First-principles data

formula  space group  system  functional  remark  Fermi contact term for ⁶⁹Ga [MHz]  axial hyperfine coupling constant b of ⁶⁹Ga (with A∥ = a + 2b) [MHz]
β-Ga2O3  C2/m  Zn(Ga)-v(O) associate, charge 0, spin 1/2, on the O site with 3 Ga at a mean 1.91 Å and the Ga site with 6 O at a mean 2.00 Å, about C1 symmetry, nucleus: Ga with 5 O at 1.91 to 1.98 Å, 3.51 Å from the atom with the most spin  DD-PBE0 on HSE06 geometries  this charge is never the stable one; the isotropic part lacks core polarization  77.6  6.94
GaAs  -  Sn(Ga)-v(Ga) associate, charge -1, spin 1/2, about C1 symmetry, nucleus: Ga with 4 As at 2.45 to 2.48 Å, 2.45 Å from the atom with the most spin  HSE06  probably depends on the cell's size; sensitive to the k-mesh; the isotropic part lacks core polarization  -43.6  3.34
GaN  -  B(Ga)-Mn(Ga) associate, charge 0, spin 2, about C1 symmetry, nucleus: Ga with 4 N at 1.94 to 1.96 Å, 3.24 Å from the atom with the most spin  HSE06  the isotropic part lacks core polarization  14.3  1.15